Simulation summary

V_As near the Al2O3/GaAs(001) interface (Ga-terminated GaAs), 1.7 Å deep in GaAs, measured from interface 1 (upper cation-terminated (001) face of GaAs against Al2O3), 4 Ga neighbours by r2SCAN meta-GGA (remark: one site in one model; a metastable level in HSE06; the defect moves or rebonds away from this site; the same calculation in HSE06 missed its lab check) => (-2/-3) charge transition level above the VBM of GaAs 0.49 eV